{"compound": "rhombohedral GaAlO3 (0001)", "space_group": "R-3", "system": "t_film = 17.7 Å", "method": "HSE06@PBE", "electron affinity [eV]": 2.33}
{"compound": "monoclinic K6BiSbS8", "space_group": "Cm", "system": "substitutional strontium impurity at the potassium site (site 1 of 4), 8.33% Sr doping", "method": "PBE", "remark": "doubtful: the moment doesn't fit the electron count, so bands are partly filled on this k-mesh", "net spin moment of the cell [μB]": 0.543, "largest spin moment on one atom [μB]": 0.080}